Calculated properties

r2SCAN meta-GGA gives Sc5Ir intermetallic [C2/m, no. 12] a mean distance between the iridium site and the 8 closest atoms of 2.772 Å.